Simulation summary

crystal & space group & theory & formation energy per atom [eV atom⁻¹] \\
\hline
cubic Co-Ti-In compound Co$_{2}$TiIn & Fm$\bar{3}$m & r2SCAN & -0.27 \\
tetragonal La-Pd-Pt compound La$_{4}$PdPt & P4/mcc & r2SCAN & -0.66 \\
tetragonal scandium iron cobalt boride Sc$_{2}$Fe$_{5}$CoB$_{2}$ & P4/mbm & r2SCAN & -0.20 \\
monoclinic RbSrPO$_{4}$ & P2$_{1}$/m & r2SCAN & -2.84 \\
CsPbRhF6 & Imma & r2SCAN & -2.37 \\
tetragonal Ta-Mn-Ni compound TaMnNi$_{14}$ & P4/mmm & r2SCAN & -0.09 \\
triclinic Ag-Zn-Ga compound AgZn$_{2}$Ga$_{8}$ & P$\bar{1}$ & r2SCAN & 0.09 \\
hexagonal Th-Pt compound Th$_{7}$Pt$_{3}$ & P6$_{3}$mc & r2SCAN & -0.80 \\
monoclinic Mg-Zn-Al compound Mg$_{2}$ZnAl$_{2}$ & C2/c & r2SCAN & 0.03 \\
orthorhombic Zr$_{4}$SiC$_{2}$ & Cmcm & r2SCAN & -0.89 \\
monoclinic SbP$_{2}$O$_{7}$ & P2$_{1}$/c & r2SCAN & -2.05 \\
Rb2AgHgBr5 & Cmc21 & r2SCAN+rVV10 & -1.16 \\
tetragonal SrCo$_{2}$GeAs & I4mm & r2SCAN & -0.48 \\
Ti3Mn & Cmcm & r2SCAN & -0.04 \\
tetragonal Ru-Ga compound Ru$_{2}$Ga & I4/mmm & r2SCAN & -0.15 \\
trigonal cesium mercury scandium bromide CsHgScBr$_{6}$ & P312 & r2SCAN+rVV10 & -1.48 \\
orthorhombic rubidium beryllium fluoride RbBeF$_{3}$ & P2$_{1}$2$_{1}$2$_{1}$ & r2SCAN & -3.38 \\
triclinic Cu$_{2}$Zn$_{3}$(AsO$_{4}$)$_{4}$ & P1 & r2SCAN & -1.21 \\
monoclinic neodymium molybdenum rhenium oxide NdMoReO$_{8}$ & P2$_{1}$/c & r2SCAN & -2.44 \\
Zr2V3Mn & R-3m & r2SCAN & -0.07 \\
tetragonal SmOI & P4/nmm & r2SCAN+rVV10 & -3.03 \\
monoclinic Au$_{2}$SiTe$_{3}$ & Cc & r2SCAN+rVV10 & -0.01 \\
LaCoGa5 & P4/mmm & r2SCAN & -0.39 \\
monoclinic lanthanum aluminum selenide La$_{6}$AlSe$_{5}$ & C2/m & r2SCAN+rVV10 & -1.94 \\